Computed values

According to RPBE, the (110) facet of chalcopyrite AlCuS2 has a DFT-RPBE adsorption energy E_ads of H of 0.60 eV, a CO adsorption energy (RPBE) of -0.47 eV and a ΔE(*H) − ΔE(*CO) (GGA-RPBE) of 1.07 eV.

At the RPBE level, the (110) surface of Co2MnGe (space group Fm-3m) shows a DFT-RPBE adsorption energy E_ads of H of -0.74 eV, a DFT-RPBE adsorption energy E_ads of N of -0.76 eV and a hydrogen adsorption energy minus nitrogen adsorption energy calculated with the RPBE functional of 0.01 eV.

According to RPBE, the (013) facet of Ga2Nb (space group Pnma) has a DFT-RPBE adsorption energy E_ads of H of -0.49 eV, a DFT-RPBE adsorption energy E_ads of N of -0.71 eV and a hydrogen adsorption energy minus nitrogen adsorption energy calculated with the RPBE functional of 0.22 eV.

At the RPBE level, the (001) facet of AgAuZr (space group Cmcm) shows a DFT-RPBE adsorption energy E_ads of H of -0.04 eV.

At the RPBE level, the (001) facet of PtRh2RuV4 (space group Pm) shows a DFT-RPBE adsorption energy E_ads of H of -0.69 eV, a DFT-RPBE adsorption energy E_ads of N of -1.56 eV and a hydrogen adsorption energy minus nitrogen adsorption energy calculated with the RPBE functional of 0.87 eV.

According to RPBE, the (100) facet of antiperovskite CSnTb3 has a DFT-RPBE adsorption energy E_ads of H of -0.68 eV, a DFT-RPBE adsorption energy E_ads of N of -1.28 eV and a hydrogen adsorption energy minus nitrogen adsorption energy calculated with the RPBE functional of 0.60 eV.

At the RPBE level, the (0001) facet of BiNi4Sb3 (space group P-6m2) shows a DFT-RPBE adsorption energy E_ads of H of -0.15 eV, a CH3 adsorption energy (RPBE) of 0.92 eV and a ΔE(*H) − ΔE(*CH3) (GGA-RPBE) of -1.07 eV.

At the RPBE level, the (001) facet of Cu6Rh14Sn9 (space group C2/m) shows a DFT-RPBE adsorption energy E_ads of H of -0.24 eV, a DFT-RPBE adsorption energy E_ads of C of 3.13 eV and a hydrogen adsorption energy minus carbon adsorption energy calculated with the RPBE functional of -3.37 eV.

At the RPBE level, the (100) facet of PdRhSi2 (space group P2_1/c) shows a DFT-RPBE adsorption energy E_ads of H of -0.57 eV, a CO adsorption energy (RPBE) of -0.47 eV and a ΔE(*H) − ΔE(*CO) (GGA-RPBE) of -0.11 eV.

According to RPBE, the (001) facet of HgPPd5 (space group P4/mmm) has a DFT-RPBE adsorption energy E_ads of H of -0.29 eV, a DFT-RPBE adsorption energy E_ads of S of -0.75 eV and a hydrogen adsorption energy minus sulfur adsorption energy calculated with the RPBE functional of 0.46 eV.

At the RPBE level, the (001) facet of CuNb2Ti2Zn (space group Pmma) shows a DFT-RPBE adsorption energy E_ads of H of -0.46 eV, a CH3 adsorption energy (RPBE) of 1.06 eV and a ΔE(*H) − ΔE(*CH3) (GGA-RPBE) of -1.52 eV.

At the RPBE level, the (112) facet of CuLaRhSn2 (space group P4/nmm) shows a DFT-RPBE adsorption energy E_ads of H of -0.44 eV.